Within DFT (PBEsol), a sheet of TaV2S6 is found to have a work function Φ of 6.0 eV.

monoclinic W3MoTe3Se5 (Pm) was studied in DFT-LDA (remark: doubtful: it includes the strain energy of another functional's geometry), where its mixing energy relative to W3MoTe8 and W3MoSe8 in the Pm structure equals -6.590 meV atom⁻¹.

Within DFT (PBE), Al_Zn in rhombohedral ZnGePAs (R3m) (1 in 7) is found to have a substitution energy of -0.6 eV.

Within DFT (PBE), MnNiAl (P63/mmc) is found to have a ΔHf of -0.3 eV per atom.

Within LAK, cubic WAu (Pm-3m) is found to have a mean atomic volume of 17 A^3/atom.

Within DFT (PBE), orthorhombic MnFe2Ni3 (Pmmm) is found to have a density of states within about 0.2 eV of the Fermi energy of 1.007 states/eV per atom, an electron spin polarization in an energy window around EF of 24.48 % and a maximum atom-resolved spin moment of 2.529 μ_B.

Sc2AlN3 (Immm) was studied in DFT (r2SCAN), where its calculated VBM–CBM gap equals 0.9 eV.

A 2D slab of monoclinic Hf2TiS6 (C2/m) (1 layer) was studied in r2SCAN+D3(BJ), where its cleaving energy equals 0.4 J m⁻².

Neutral Vac_Ca in ilmenite-type calcium stannate (30-atom cell) was studied in DFT (PBEsol), where its calculated energy separation between the highest filled and lowest empty states equals 0.000 eV.

Within PET-OMAD-S+D3(BJ) (machine-learned potential), trigonal Mg2ZnO3 (P-3m1) is found to have a mean atomic volume of 9 A^3/atom.

The (111) surface of NiSi2 (Fm-3m) (9.4 Å film) was studied in DFT (PBE), where its average nearest-neighbor distance ⟨dNN⟩ equals 2.330 Å, its extent of the slab's atomic coordinates along the surface normal equals 7.611 Å and its shortest interatomic contact equals 2.320 Å.

P_Se in a sheet of ordered AlSe0.5S0.5 (1 in 9) was studied in hybrid DFT (HSE06) (remark: doubtful), where its calculated largest eigenvalue gap in the neighborhood of the Fermi level equals 1.259 eV and its net spin magnetization integrated over the cell equals 1 μ_B.

Within DFT (PBE), tetragonal gallium telluride (GaTe) (I4/mcm) is found to have a maximum zone-centre vibrational frequency of the computational cell of 218.8 cm^-1.

rutile hafnium oxide(0 0 1) (4.8 Å film) was studied in DFT (PBE), where its ionization potential (IP) equals 4.7 eV.

Neutral Vac_W (site 1 of 3) in trigonal NbW3S2Se6 (P3m1) (36-atom cell) was studied in r2SCAN+D3(BJ), where its mean outward NN displacement Δr around the defect equals 0.006 Å and its maximum change in position of a host atom equals 0.053 Å.

Within PET-OMat-S (machine-learned potential), a neutral In-on-Ga antisite in InGaZnO4 (R3m) (28-atom cell, from the pure elements) is found to have a formation enthalpy of 1.2 eV.

Within PBE+D3(BJ), neutral Al_P (site 1 of 2) in orthorhombic Ga2Al2P3As (Pmm2) (32-atom cell, from the pure elements) (remark: doubtful: it includes the strain energy of another functional's geometry) is found to have a formation enthalpy of 3.7 eV.

Within r2SCAN+rVV10, neutral Vac_Pt (next to 1 Ge, 2 Pd, 2 Pt and 5 Si) in monoclinic Pt3PdGeSi3 (Pm) (32-atom cell, from the pure elements) (remark: doubtful: it includes the strain energy of another functional's geometry) is found to have a formation enthalpy of 2.4 eV.

The (100) surface of HfVO4 (P-421m) (9.3 Å film) was studied in DFT (PBEsol) (remark: doubtful), where its density of states within about 0.2 eV of the Fermi energy equals 0.202 states/eV per atom.

Within DFT (r2SCAN), neutral Ge_Ta in A15 Ta3Ge (32-atom cell) is found to have a density of states within about 0.4 eV of the Fermi energy of 0.636 states/eV per atom.

tetragonal W2Ni(1 1 0) (I4/mmm) (9.0 Å film) was studied in DFT (PBEsol), where its surface formation energy equals 3.0 J m⁻².

rhombohedral SnZnSe2 (R3m) was studied in DFT-LDA (remark: doubtful: it includes the strain energy of another functional's geometry), where its ΔHf equals -0.4 eV per atom.

Within DFT (PBE), Se_P (site 5 of 6) in a sheet of ordered Ge0.5Si0.5P (8.33% Se) is found to have a thickness t measured between outermost atomic centres of 4.848 Å, an average of the 3 shortest interatomic distances from the doping site of 2.478 Å and a relative change in area per atom of 1.417 %.

As_S (7-fold site) in orthorhombic dicesium trisulfide (Cs2S3) (Cmc21) (16.7% As) was studied in DFT (PBEsol) (remark: doubtful), where its c-axis lattice parameter equals 8.020 Å.

Within DFT (r2SCAN), rhombohedral Li3In2 (R-3m) is found to have a density of states within about 0.4 eV of the Fermi energy of 0.201 states/eV per atom.

Within DFT (PBE), TiWN2 (Imm2) is found to have a density of states within about 0.4 eV of the Fermi energy of 0.092 states/eV per atom.

Within DFT (PBE), rhombohedral ordered Sn0.2Si0.3Ge0.5 (R3m) is found to have an a-axis length of 4.136 Å and a c-axis lattice parameter of 50.74 Å.

Within DFT-LDA, trigonal PtNi2Cu2Al5 (P3m1) is found to have an a-axis length of 3.973 Å, a c-axis lattice parameter of 10.05 Å, a density of 6.946 g cm⁻³, an average nearest-neighbor distance ⟨dNN⟩ of 2.406 Å and a shortest interatomic contact of 2.333 Å.

rhombohedral ZnSnAsSb(11-20) (R3m) (10.6 Å film) was studied in rev-vdW-DF2, where its ionization potential (IP) equals 4.9 eV.

Neutral N_i in tetragonal VTaC2 (P4/mmm) (32-atom cell) was studied in DFT (PBEsol), where its maximum change in position of a host atom equals 0.369 Å.

tetragonal ordered Mg0.5Zn0.5Te (P-4m2) was studied in DFT (PBE), where its low-frequency dielectric constant equals 10.

B-tantalum pentoxide(0 0 1) (C2/c) (5.4 Å film) was studied in DFT (PBEsol), where its ionization potential (IP) equals 7.5 eV.